DFT results

| compound | functional | remark | Al vacancy migration energy along [001] [eV] | Al vacancy migration energy along [1-50] [eV] | Al self-interstitial migration energy along [001] [eV] | Al self-interstitial migration energy along [1-50] [eV] |
|---|---|---|---|---|---|---|
| Al self-diffusion along the Σ13 (510)[001] symmetric tilt grain boundary in fcc Al | RPBE | the same calculation in r2SCAN missed its lab check | 0.21 | 0.73 | 0.00 | 0.75 |